Simulation summary

Task: estimate the B1WC result for YNbO4 in I41/amd.
Answer: calculated minimum direct band gap 5.543 eV
Experimentally, YNbO4 (C2/c) has an optical gap of 4.3 eV (luminescence excitation spectrum).

Task: estimate the HSE06 result for lithium thiogallate (LiGaS2) in I-42d, tetragonal.
Answer: calculated minimum direct band gap 4.220 eV
When LiGaS2 (Pna21) is measured, the band gap is 4.15 eV.

Q: What does PBEsol give for Al6P2AsSb3 in P3m1, trigonal ((11-20) in-plane biaxial strain of -3%)?
A: The average volume per atom is 24.1 Å³/atom.

Q: What does PET-MAD-S 1.6 (machine-learned potential) give for V2Al in I4/mmm, tetragonal?
A: The average volume per atom is 14.1 Å³/atom.

Q: What does HSEsol give for BaCdPt2In in F222?
A: The lowest zone-center optical phonon frequency (negative if imaginary) is 74.30 cm⁻¹.

Task: estimate the r²SCAN0+SOC result for Ca4As2BrI in R-3m.
Answer: calculated band gap 3.03 eV

Task: estimate the HSE06 result for Ge2Bi2O5 in P-3m1, trigonal (remark: doubtful: it includes the strain energy of another functional's geometry).
Answer: E_form -0.58 eV/atom

Q: What does r2SCAN give for Cd2Hg3Zn3S8 in P3m1, trigonal?
A: The hole eff. mass (directional harmonic avg.) is 0.357 m_e.

Task: estimate the HSE06 result for FeCu4S4 in I-42m, tetragonal (ε = +3% along [001], all other strain components zero).
Answer: calculated band gap 0.00 eV

Q: What does PET-OMAD-S (machine-learned potential) give for TlAsTe2 in R3m, rhombohedral?
A: The lowest zone-center optical phonon frequency (negative if imaginary) is 48.66 cm⁻¹, the average κL at 300 K is 0.759 W/mK, the lattice thermal conductivity κ⊥ (normal to c) at 300 K is 0.764 W/mK, the κph ∥ c at 300 K is 0.749 W/mK and the average κL at 300 K (isotopically pure) is 0.759 W/mK.

Q: What does vdW-DF-cx give for hydrogen bromide phase III (at a pressure of 1 GPa) (remark: without LO-TO splitting)?
A: The highest Γ-point phonon frequency is 1819 cm⁻¹.

Q: What does PBEsol give for CaBiPO6 in P312?
A: The average volume per atom is 12.3 Å³/atom.

Task: estimate the HISS result for titanium dioxide (TiO2) in Pna21, orthorhombic.
Answer: calculated band gap 5.77 eV
In the lab, TiO2 (anatase, I41/amd) shows a band gap of 3.3 eV (approximate value).

Q: What does PBEsol give for L10 NiPd in P4/mmm, tetragonal (remark: doubtful)?
A: The ρ is 10.82 g cm⁻³, the average nearest-neighbor distance is 2.551 Å, the lattice parameter a is 3.053 Å, the lattice parameter c is 2.717 Å and the average nearest-neighbor distance at the 14-coordinate Ni site is 2.718 Å.

Q: What does r2SCAN give for silver thiophosphate (Ag3PS4) in Pmn21, orthorhombic?
A: The E_form is -0.29 eV/atom.

Q: What does B1WC give for ordered ZnTe0.25Se0.75 in P-43m, cubic (remark: doubtful: it includes the strain energy of another functional's geometry)?
A: The ΔE_mix vs. F-43m ZnTe and F-43m ZnSe is 18.69 meV atom⁻¹.